Formula; Symmetry; System; Functional; Remark; Result
(101) face of alpha-cristobalite (SiO₂) bearing 4.9 fluorine atoms per square nanometer; -; Sn atom (bonded to 4 N) of intact adsorbed Sn(NMe2)4, surface coverage 0.61 nm⁻²; HSE06 ΔSCF on r2SCAN+rVV10 geometries; not checked against measurements; Sn 3d5/2 CLS relative to Sn with 4 N neighbors in gaseous Sn(N(CH3)2)4 1.24 eV
a-InGaZnO₄ with 6.9 surface OH sites per nm²; -; band of the symmetric C-H stretch of CH3 bonded to Al (one mode per cell) at the reacting site before the step O-AlMe(OiPr)* + H2O → O-Al(OH)(OiPr)* + CH4 (earlier: AlMe2(OiPr) monomer binds at O-H and loses Me as CH4), 1.2 nm² surface cell; rev-vdW-DF2; one small patch, and a learned potential made the glass; avg. bond length (stretching bonds) 1.103 Å
a-Si:H with C_H = 10 at.% (simulation cell: H₁₂Si₁₀₈); -; one Kr atom, at one cell's bottleneck, in a ring of 8 Si atoms, centred 1.65 Å from the nearest atom of the undisturbed glass, closest contact Kr to H 2.54 Å, at the transition state; r2SCAN+rVV10; "a learned potential made the glass; bonds of the glass change; a lower path may be missing"; "rigid-host harmonic ω_max of the guest 210 cm⁻¹; 2nd largest harmonic wavenumber of the guest species with the host immobilized 150 cm⁻¹"
a regular Si atom (as a self-trapping site) near the interface of amorphous HfO2 on amorphous SiO2; -; 2.2 Å into the amorphous SiO2 from interface 1, at a site bonded to 4 O; hybrid DFT (HSE06); "one site in one model; this method missed its lab check"; "(0/-2) charge transition level above the a-HfO₂ VBM 5.54 eV; separation between the amorphous HfO₂ conduction-band edge and the 0/-2 trap level, E_C − E_t 0.02 eV; (0/-2) charge transition level above the a-SiO₂ VBM 6.35 eV; separation between the amorphous SiO₂ conduction-band edge and the 0/-2 trap level, E_C − E_t 1.13 eV"
Rh(CH₂CHCH₂)₃* + H* → Rh(CH₂CHCH₂)₂* + CH₃CHCH₂* on Rh(111) (5.1 H/nm² precoverage); -; supercell area of 1.57 nm²; harmonic transition-state theory on optB88-vdW//rev-vdW-DF2; "the same calculation in rev-vdW-DF2 missed its lab check on clean surfaces' barriers; a lower path, on which other bonds change too, may exist; the path may rise further; only an estimate, as no saddle converged; may be too fast, as any rise to the separated fragments isn't counted"; "log10 of the forward rate constant in site⁻¹ s⁻¹ at 200 °C and unit coverages 6.7; log10 of the forward rate constant in site⁻¹ s⁻¹ at 300 °C and unit coverages 7.6; log10 of the forward rate constant in site⁻¹ s⁻¹ at 400 °C and unit coverages 8.2"
HfO2/SiO2 on Si(001); -; "O atom (bonded to 2 Si at 1.60 to 1.65 Å with an angle of 154°; 2.5 Å from the defect's centre; at the Si/SiO2 interface at the channel's upper face) at interstitial H (charge +1; 0.9 Å into the Si from the Si/SiO2 interface at the channel's upper face) in a stack"; HSE06 ΔSCF; "atoms' shifts narrowly missed their lab check; one small model of the interface"; O 1s binding energy shift with respect to the same atom without the defect 0.93 eV
trigonal vanadium nitride (V₂N); P-31m; Sn_{N} center, lowest-energy inequivalent site, rich limits bounded by the elemental phases or spontaneous vacancy formation, competing compounds not considered; PBEsol on r2SCAN geometries; not checked against measurements; "dissolution energy of Sn from bulk Sn (V-rich) 5.99 eV; dissolution energy of Sn from bulk Sn (N-rich) 9.37 eV"
indium phosphide (InP); -; Ce_{In} center; r2SCAN+rVV10 with HSE06 band edges; not checked against measurements; "highest stable defect charge state 1 e; q_min (lowest stable charge state) 0.00 e"
amorphous InGaZnO_x (In/Ga/Zn molar ratio 4/2/3); -; "In atom (bonded to 6 O; 3.43 Å from the defect) at an O vacancy holding one H (charge -1; as H on metal; the missing O was bonded to 2 In and 1 Ga; nearest metals In at 1.8 Å, In at 1.8 Å, Ga at 2.1 Å, In at 3.1 Å and Ga at 3.2 Å)"; HSE06 on r2SCAN geometries; "such values missed their lab check, which had only other elements; a learned potential made the glass; it may ionize in a larger cell; metals trap two of the electrons, and in HSE06 such forms are almost never as stable as charge +1"; C_Q (e²qQ/h) of ¹¹⁵In 146 MHz
*IrF₆ → *IrF₅ + *F on Ir(211) predosed with oxygen to 7.3 atoms nm⁻²; -; supercell area of 1.09 nm²; harmonic transition-state theory on optB88-vdW//rev-vdW-DF2; "the same calculation in rev-vdW-DF2 missed its lab check on clean surfaces' barriers; the layer rearranges into a higher form than its reference, and a lower one may exist; may be too fast, as any rise to the separated fragments isn't counted"; "base-10 logarithm of the forward reaction rate constant in s⁻¹ at 200 °C 2.5; base-10 logarithm of the forward reaction rate constant in s⁻¹ at 300 °C 4.3; base-10 logarithm of the forward reaction rate constant in s⁻¹ at 400 °C 5.5"
wurtzite ZnO; P63mc; Cu on Zn's site next to Si on Zn's site, charge +1, C1 symmetry, local vibrational mode: the 3rd highest of 6; DFT (r2SCAN); its lab check passed, but had no case like this; "vibrational frequency in the harmonic approximation 809 cm⁻¹; wavenumber ν̃ in the harmonic approximation (Si-30 replacing Si-28 on the defect's Si site) 797 cm⁻¹"
reaction Ru(EtCp)(dmpd)(g) + 10 O3(g) → Ru(s) + 14 CO2(g) + 8 H2(g) + 2 H2O(g); -; dmpd: 2,4-dimethylpentadienyl; ωB97M-V with measured sublimation enthalpies; this method missed its lab check; enthalpy of reaction at 298 K -81.03 eV
bare, unpassivated (001) surface of the C54 polymorph of TiSi₂; -; "Br atom (bonded to Ti of the surface; one of 2 alike) of reacted Br2 (split into 2 × Br (on Ti)), surface coverage 0.64 nm⁻²"; PBEsol ΔSCF on r2SCAN+rVV10 geometries; "not checked against measurements; the thin slab distorts; the surface is metastable, as it has a lower form; other products may be lower"; Br 3d5/2 XPS BE shift (ref. Br bonded to Br in Br₂ gas, adsorbate-free surface WF added) -5.10 eV
Si; -; Naᵢ–Au_{Si} pair, charge +1, spin 1/2, about Cs symmetry, nucleus: Si with 3 Si at 2.33 to 2.36 Å and 1 Au at 2.42 Å, with the most spin, mean of 2 alike; PBEsol on HSE06 geometries; "the ground state is unsure; the isotropic part lacks core polarization"; "A_iso(²⁹Si) -40.4 MHz; axial component b of the ²⁹Si hyperfine tensor (A∥ = a + 2b) -16.6 MHz"
amorphous ternary oxide containing indium and gallium in a mole ratio of 1 to 5; -; O atom (bonded to 3 Ga at 1.82 to 1.92 Å), defect-free quenched configuration #7; DFT (r2SCAN); "such values missed their lab check; a learned potential made the glass"; "C_Q (e²qQ/h) of ¹⁷O 4.79 MHz; η_Q 0.67"
sinoite (Si₂N₂O); -; N_{O}–B_{Si} pair, charge +1, spin 1/2, about C1 symmetry, nucleus: N with 1 N at 1.53 Å and 3 Si at 1.77 to 1.83 Å, 1.53 Å from the atom with the most spin; r2SCAN on HSE06 geometries; -; "¹⁴N quadrupole coupling constant e²qQ/h 3.77 MHz; net spin within the atom's Voronoi cell 0.052 electrons"
reaction Ru(EtCp)2* → Ru(cyclo[C(CHCH3)CHCHCHCH])(EtCp)* + H* on Al-terminated RuAl(100) precovered with 14.9 Al per nm²; -; supercell area of 1.61 nm²; harmonic transition-state theory on RPBE//rev-vdW-DF2; "the barrier may be too high, as the path starts above the reactants' lowest state; the layer is metastable; only an estimate, as no saddle converged; may be too fast, as any rise to the separated fragments isn't counted; the reactant is unbound in this method, so this means little"; "base-10 logarithm of the forward reaction rate constant in s⁻¹ at 200 °C -3.8; base-10 logarithm of the forward reaction rate constant in s⁻¹ at 300 °C -0.9; base-10 logarithm of the forward reaction rate constant in s⁻¹ at 400 °C 1.1"
monoclinic gallium aluminum nitride (GaAl₇N₈); Cm; K_{Ga} center, ordered alloy; hybrid DFT (HSE06); -; "nearest-neighbor K-N distance (charge state -1) 2.28 Å; off-centre displacement of the K atom at charge -1 0.18 Å; nearest-neighbor K-N distance (charge state -2) 2.35 Å; off-centre displacement of the K atom at charge -2 0.12 Å"
surface-hydroxylated α-Al₂O₃(0001) with bridge-bonded OH at an areal density of 15.3 nm⁻²; -; "band of the Si-O stretch of O bonded to two Al and Si (mixed with the skeletal bend at Si bonded to three C and O; one mode per cell) at the reacting site after the step O-H* + SiMe3(NMe2) → O-SiMe3* + HNMe2, 1.4 nm² surface cell"; r2SCAN+rVV10; the product may have lower forms; contrib. of named motion to band 55 %
gas-phase dissociative ionization e⁻ + YPhCl2 → YPhCl⁺ + Cl + 2 e⁻; -; -; B2GP-PLYP-D3(BJ)//ωB97X-D3(BJ); not checked against measurements; thermochemical threshold at 0 K 11.17 eV
Si(OEt)4 adsorbed on bare Al(111); -; coverage 0.91 per nm², intact; r2SCAN+rVV10; -; work function shift upon adsorption -1.11 eV
amorphous GeSe2; -; reaction Ge-Se + NH3 → Ge-NH2 + H-Se of one molecule with one Ge-Se bond, at one 2.38 Å bond picked as typical, with the attacked Ge bonded to 4 Se, and the leaving Se to 2 Ge at an angle of 80° to the bond, before the molecule comes; r2SCAN+rVV10; a learned potential made the glass; "Bader charge on the attacked Ge atom 1.00 e; Bader charge on the leaving Se atom -0.50 e"
monoclinic HfO2; P21/c; S on O's site next to S on O's site, charge -1, spin 1/2, on the O site with 3 Hf at a mean 2.08 Å and the O site with 3 Hf at a mean 2.08 Å, about C1 symmetry, nucleus: Hf with 5 O at 2.08 to 2.38 Å and 2 S at 2.41 to 2.45 Å, with the most spin; DD-PBE0 on HSE06 geometries; "hardly checked against measurements for such a metal; the orbital term is left out, and may be large; the isotropic part lacks core polarization"; "¹⁷⁷Hf isotropic hyperfine parameter a_iso 38.6 MHz; ¹⁷⁷Hf dipolar HFC A_dip (A∥ = A_iso + 2A_dip) 9.59 MHz"
monolayer of SnS-type PbSnS₂ with Sn and S in the top sublayer and Pb and S in the bottom sublayer, containing an uncharged 180° domain wall; -; started on a row with a lower metal, two walls per 10 cells; r2SCAN+rVV10; "not checked against measurements; the wall may be at a saddle, and functionals differ widely"; "domain wall energy (negative if stripe domains are favored) 20.33 meV/Å; wall width (steepest-slope definition, between rows) 7.0 Å; ratio of the peak polar displacement between domain walls to that of the monodomain layer 1"